Calculated properties

CsCl-type AlFe, (110) slab, slab thickness = 6.0 Å | GGA-PBEsol | surface energy 2.39 J/m^2
AgGaTe2 (space group I-42d), (110) surface, 6.7 Å film | HSE06@PBE | ionization potential (IP) 5.71 eV